First-principles data

solute Mg atom at the [1-10] symmetric tilt CSL boundary Σ27(115) in fcc Cu, solute on the Cu site 0.3 Å away from the interface plane, boundary area of 1.00 nm² per solute atom by r²SCAN (remark: this method missed its lab check) → segregation energy from substitutional solution in bulk copper (negative when the solute is bound) -0.03 eV
Ge at the Cu(111)/TiN(111) coincidence interface with Ti-terminated TiN, most compressed Cu site substituted (one solute per 0.66 nm²), 4:3 commensurate cells, misorientation 30°, TiN strains -2.4% and -2.4% by r²SCAN (remark: not checked against measurements; an idealized interface, with no sites tried inside the TiN) → segregation energy from substitutional solution in bulk copper (negative when the solute is bound) -0.04 eV